DFT results

## Pb8Te7Se (Fmm2)
PET-OMAD-S (machine-learned potential) results
Voigt–Reuss–Hill shear modulus: 14.28 GPa
isotropic Young's modulus in the Voigt–Reuss–Hill (VRH) scheme: 38.17 GPa
maximum phonon frequency at Γ (simulation cell): 102.9 cm^-1
ΔH_mix relative to PbTe (Cmcm) and PbSe (Cmcm): 3.879 meV per atom
Poisson's ratio (Hill): 0.336
polycrystalline P-wave velocity: 2.657 km/s

## Co2Zr3Si4 (cobalt zirconium silicide) (C2/m)
SevenNet-0 (machine-learned potential) results
Voigt–Reuss–Hill shear modulus: 55.77 GPa
isotropic Young's modulus in the Voigt–Reuss–Hill (VRH) scheme: 149.5 GPa
Poisson's ratio (Hill): 0.340

## FeTaNbS6 (iron tantalum niobium sulfide) (P1)
rVV10 results
Voigt–Reuss–Hill shear modulus: 25.67 GPa
isotropic Young's modulus in the Voigt–Reuss–Hill (VRH) scheme: 66.07 GPa
maximum phonon frequency at Γ (simulation cell): 388.6 cm^-1
ΔH_mix relative to FeTa2S6 (Cm) and FeNb2S6 (Cm): -0.352 meV per atom
Poisson's ratio (Hill): 0.287

## intermetallic Au2Cu3 (R-3m)
EAM (force field) results
Voigt–Reuss–Hill shear modulus: 36.03 GPa
isotropic Young's modulus in the Voigt–Reuss–Hill (VRH) scheme: 99.02 GPa
C11: 193.3 GPa
C12: 106.6 GPa
C13: 95.09 GPa
C33: 200.4 GPa